First-principles data

Q: What does HSE06+D3 give for MgIn2Te2O10 [P4_2/mnm]?
A: The ΔEf is -1.5 eV atom⁻¹.

Task: estimate the PBE result for Ni2ZrSi [Fm-3m].
Answer: ΔEf -0.6 eV atom⁻¹

Task: estimate the r2SCAN+rVV10 result for ZnNiSb2F16 [P-1].
Answer: ΔEf -2.3 eV atom⁻¹

Q: What does r2SCAN give for RbGa(HPO3)2 [P-3m1]?
A: The ΔEf is -1.9 eV atom⁻¹.

Q: What does r2SCAN+U give for CaMn2O5 [C2/m]?
A: The ΔEf is -2.1 eV atom⁻¹.

Q: What does PBE give for W [Im-3m]?
A: The ΔEf is 0.0 eV atom⁻¹.

Task: estimate the r2SCAN+rVV10 result for Na2Y8Au9 [I4/mmm].
Answer: ΔEf -0.8 eV atom⁻¹

Task: estimate the r2SCAN result for Ta3WC4 [Pm-3m].
Answer: ΔEf -0.4 eV atom⁻¹

Task: estimate the r2SCAN+rVV10 result for ThNbRh [P4/nmm].
Answer: ΔEf -0.5 eV atom⁻¹

Task: estimate the r2SCAN result for RuSn [P6/mmm].
Answer: ΔEf 0.0 eV atom⁻¹

Task: estimate the r2SCAN result for AcGaGe [P6/mmm].
Answer: ΔEf -0.7 eV atom⁻¹

Q: What does PBEsol give for YAuSi [P63mc]?
A: The ΔEf is -0.9 eV atom⁻¹.

Q: What does r2SCAN give for AcRh2 [Fd-3m]?
A: The ΔEf is -0.6 eV atom⁻¹.

Q: What does r2SCAN give for TiMoRu2As2 [P2_1/m]?
A: The ΔEf is -0.5 eV atom⁻¹.

Q: What does r2SCAN+rVV10 give for KBa2Pt [P3m1]?
A: The ΔEf is -0.5 eV atom⁻¹.

Q: What does r2SCAN give for BaLaCu3 [R-3m]?
A: The ΔEf is -0.1 eV atom⁻¹.